C38-type AlMnGe, substitutional cobalt impurity at the aluminum site, with 25% cobalt by DFT-HSE06 -> electronic DOS in a window of about ±0.4 eV centered on the Fermi energy 0.246 states/eV per atom, spin polarization near the Fermi level -2.52 %, total magnetic moment per cell 15.94 μB, largest single-site spin moment (m<sub>max</sub>) 3.810 μB
AlMn (Pm-3m), substitutional platinum impurity at the aluminum site, on 1 of 16 sublattice sites by DFT-r2SCAN -> electronic DOS in a window of about ±0.4 eV centered on the Fermi energy 0.522 states/eV per atom, spin polarization near the Fermi level -36.86 %, total magnetic moment per cell 53.88 μB, largest single-site spin moment (m<sub>max</sub>) 3.549 μB
Nb<sub>4</sub>N<sub>5</sub> (I4/m) by HSE12 -> electronic DOS in a window of about ±0.4 eV centered on the Fermi energy 0.144 states/eV per atom
Ni<sub>2</sub>ZrSi<sub>2</sub> (I4/mmm), substitutional silver impurity at the nickel site, on 1 of 10 sublattice sites by DFT-PBEsol -> electronic DOS in a window of about ±0.4 eV centered on the Fermi energy 0.558 states/eV per atom
CuNiSrSi (P-6m2), substitutional silver impurity at the copper site, on 1 of 8 sublattice sites by r2SCAN+rVV10 -> electronic DOS in a window of about ±0.4 eV centered on the Fermi energy 0.463 states/eV per atom
Pd<sub>3</sub>ErS<sub>4</sub> (Pm-3n), neutral interstitial palladium, 32-atom simulation cell by MGGAC -> electronic DOS in a window of about ±0.4 eV centered on the Fermi energy 0.464 states/eV per atom, spin polarization near the Fermi level -44.77 %, total magnetic moment per cell 11.36 μB, largest single-site spin moment (m<sub>max</sub>) 2.838 μB
Zn<sub>3</sub>AgBa<sub>2</sub>Sb<sub>4</sub> (C222), substitutional indium impurity at the zinc site (4-fold site), on 1 of 9 sublattice sites by DFT-PBEsol -> electronic DOS in a window of about ±0.4 eV centered on the Fermi energy 0.239 states/eV per atom
W<sub>5</sub>Ta<sub>2</sub>Ti (I4/mmm), neutral titanium vacancy, 32-atom simulation cell by DFT-HSE06 -> electronic DOS in a window of about ±0.4 eV centered on the Fermi energy 0.614 states/eV per atom
AlIrSc<sub>2</sub> (Fm-3m), substitutional tantalum impurity at the scandium site, on 1 of 16 sublattice sites by vdW-DF -> electronic DOS in a window of about ±0.4 eV centered on the Fermi energy 0.501 states/eV per atom
FeZr<sub>6</sub>Si<sub>2</sub> (P31m), neutral zirconium vacancy (14-fold site), 27-atom simulation cell by optPBE-vdW -> electronic DOS in a window of about ±0.4 eV centered on the Fermi energy 1.015 states/eV per atom
Sn<sub>7</sub>BeRu<sub>4</sub> (Cm), pair arrangement: intermediate by WC -> electronic DOS in a window of about ±0.4 eV centered on the Fermi energy 0.604 states/eV per atom
L12 Pd<sub>3</sub>Ti, substitutional zinc impurity at the palladium site, on 1 of 24 sublattice sites by DFT-PBEsol -> electronic DOS in a window of about ±0.4 eV centered on the Fermi energy 1.101 states/eV per atom
Cu3AgGe2S6 (P1) by DFT-PBEsol -> electronic DOS in a window of about ±0.4 eV centered on the Fermi energy 0.151 states/eV per atom, mixing energy relative to Cu<sub>2</sub>GeS<sub>3</sub> and Ag<sub>2</sub>GeS<sub>3</sub> in the Imm2 structure 6.132 meV per atom
YVO3 (Pnma), Ba substituting for Y, 12.5% Ba by DFT-PBEsol -> electronic DOS in a window of about ±0.4 eV centered on the Fermi energy 0.470 states/eV per atom, spin polarization near the Fermi level 95.34 %, total magnetic moment per cell 15 μB, largest single-site spin moment (m<sub>max</sub>) 1.453 μB
Al<sub>4</sub>Cu<sub>3</sub>Pt<sub>2</sub> (P2/m) by HISS -> electronic DOS in a window of about ±0.4 eV centered on the Fermi energy 0.271 states/eV per atom
Ni<sub>6</sub>CoSb (P4/mmm), neutral nickel vacancy (next to 4 Co and 8 Ni), 32-atom simulation cell by DFT-r2SCAN -> electronic DOS in a window of about ±0.4 eV centered on the Fermi energy 0.887 states/eV per atom, spin polarization near the Fermi level -59.54 %, total magnetic moment per cell 18.67 μB, largest single-site spin moment (m<sub>max</sub>) 2.099 μB
Ti3VCo4 (P4/mmm), Ta substituting for Ti (14-fold site), 1 in 12 by DFT-r2SCAN -> electronic DOS in a window of about ±0.4 eV centered on the Fermi energy 0.640 states/eV per atom, spin polarization near the Fermi level 66.77 %, total magnetic moment per cell 19.78 μB, largest single-site spin moment (m<sub>max</sub>) 1.397 μB
HfTiV2Mo8 (Pmm2) by vdW-DF -> electronic DOS in a window of about ±0.4 eV centered on the Fermi energy 1.042 states/eV per atom
Pb<sub>3</sub>Y (Pm-3m), substitutional calcium impurity at the yttrium site, with 25% calcium by WC -> electronic DOS in a window of about ±0.4 eV centered on the Fermi energy 0.546 states/eV per atom
RhIrLaSb<sub>2</sub> (P4/nmm), neutral antimony antisite on the rhodium site, 30-atom simulation cell by DFT-r2SCAN -> electronic DOS in a window of about ±0.4 eV centered on the Fermi energy 0.464 states/eV per atom
Bi2Te3-type In<sub>2</sub>Te<sub>3</sub>, substitutional rhenium impurity at the indium site, on 1 of 14 sublattice sites by DFT-HSE06 -> electronic DOS in a window of about ±0.4 eV centered on the Fermi energy 0.207 states/eV per atom
CuRa<sub>2</sub>PoO<sub>6</sub> (Fm-3m), substitutional selenium impurity at the polonium site, on 1 of 4 sublattice sites by DFT-HSE06 -> electronic DOS in a window of about ±0.4 eV centered on the Fermi energy 0.239 states/eV per atom
Al<sub>3</sub>La<sub>4</sub>O<sub>10</sub> (I4/mmm) by OFR2 -> electronic DOS in a window of about ±0.4 eV centered on the Fermi energy 0.150 states/eV per atom
InIrO<sub>4</sub> (I4<sub>1</sub>md) by SCAN -> electronic DOS in a window of about ±0.4 eV centered on the Fermi energy 0.515 states/eV per atom